Calculated properties

Crystal  Symmetry  Method  Electron work function [eV]
BiCu3Se4(102) surface  I-42m, No. 121  r²SCAN  5.13
La2Rh3Cu(21-31) surface  R-3m, No. 166  r²SCAN  3.08